Within r2SCAN, SrRuIrSn2 (space group P4/nmm, no. 129) (remark: metallic, and in good metals electrons carry most of the heat) is found to have a K/μ of 3.78, a longitudinal elastic wave velocity (vl) of 3.99 km s⁻¹, a transverse acoustic velocity of 1.77 km s⁻¹, an average elastic wave velocity vm of 1.99 km s⁻¹, a Debye temperature (ΘD) of 211 K and a κL,min of 0.53 W m-1 K-1. Na3Mg2SbO6 (space group C2/m) was studied in r2SCAN, where its minimum antimony–oxygen bond distance d_min equals 2.01 Å, its minimum magnesium–oxygen bond distance d_min equals 2.12 Å and its minimum sodium–oxygen bond distance d_min equals 2.35 Å. Na2HfReO6 (space group I4/m, no. 87) was studied in r2SCAN, where its reflection dip wavelength λ_dip equals 720 nm and its dip reflectance equals 1 %. Ti2Co5GaB2 (space group P4/mbm, no. 127) was studied in r2SCAN, where its volume magnetization μ0M equals 0.17 T and its spin polarization P at the Fermi energy equals 70 %. C8H20Cl4CuN2O4 (space group P21/c, no. 14) was studied in r2SCAN+rVV10 shifted to the HSE06 gap, where its n(0) equals 1.65, its optical permittivity ε_opt equals 2.74, its RI at 589 nm equals 1.70, its birefringence Δn at long wavelengths equals 0.045, its birefringence value (Δn) at λ = 589 nm equals 0.069 and its constringence equals 16. Within r2SCAN, potassium magnesium chloride (space group P4/mbm, no. 127) is found to have a zz component of the K electric-field-gradient tensor in its principal axis system of 1.45 ×10²¹ V/m², a (Vxx − Vyy)/Vzz at the K site of 0.31, a magnitude of CQ(K) of 2.11 MHz, a maximum potassium nuclear quadrupole resonance (NQR) frequency of 1.07 MHz, a zz component of the Mg electric-field-gradient tensor in its principal axis system of 0.32 ×10²¹ V/m² and a (Vxx − Vyy)/Vzz at the Mg site of 0.00. Within r2SCAN, ordered Mg0.5Zn2.5Au (space group Immm, no. 71) is found to have a reflection dip wavelength λ_dip of 490 nm and a dip reflectance of 72 %. Within r2SCAN, ordered Ba0.8Ca0.2Mg (space group P4/mmm, no. 123) is found to have a bulk modulus B of 18 GPa. Within r2SCAN, SrRhCuGe2 (space group I-4m2, no. 119) is found to have a magnitude of CQ(Ge) of 38.5 MHz and a maximum germanium nuclear quadrupole resonance (NQR) frequency of 6.17 MHz. Within r2SCAN, Ti5Ga2Ge (space group I4/mcm) is found to have an E_f of -0.53 eV/atom. ScRh3Al2 (space group P-3m1, no. 164) was studied in r2SCAN, where its plasma frequency equals 3.01 eV, its r.m.s. Fermi speed equals 5.42 ×10⁵ m/s, its λ × ρ0 equals 31.8 ×10⁻¹⁶ Ω m², its minimum plasma frequency equals 2.45 eV, its largest intraband plasma frequency equals 3.25 eV and its product of bulk resistivity and mean free path (ρ0λ) along the optimal axis equals 28.3 ×10⁻¹⁶ Ω m². Within r2SCAN+rVV10, C14H10BrNO2 (space group Cc, no. 9) is found to have a mean atomic volume of 10.6 Å³/atom.